Formula & Space group & Method & Lowest zone-center optical phonon frequency (negative if imaginary) [cm^-1] & Average electronic part of the relative permittivity & Static refractive index n(0) averaged over directions \\
\hline
SrPbCdO2Br2 & Cm & GGA-PBEsol & 58.72 & 4.801 & 2.191 \\